Computed values

Formula, Space group, Case, Functional, Remark, Formation energy [eV]
LaIrSi3, I4mm, "neutral iridium-on-lanthanum antisite, 25-atom cell, chemical potentials of the pure elements", rSCAN, doubtful: it includes the strain energy of another functional's geometry, 4.45